LaY2Cu (P4/mmm) was studied in HSE06, where its density of states within about 0.2 eV of the Fermi energy equals 0.895 states/eV per atom and its average Fermi velocity equals 4.093 10⁵ m/s. A (101)-oriented surface of Ta2Mo3 (P4/mmm) (t_film = 12.5 Å) was studied in HSE06, where its density of states within about 0.2 eV of the Fermi energy equals 0.587 states/eV per atom. Within HSE06, the (100) surface of Ti2Al3 (I4/mmm) (4.2 Å film) is found to have a density of states within about 0.2 eV of the Fermi energy of 0.677 states/eV per atom. A (10-10)-oriented surface of HfRh3Ge2 (P63/mmc) (t_film = 3.7 Å) was studied in HSE06, where its density of states within about 0.2 eV of the Fermi energy equals 0.557 states/eV per atom.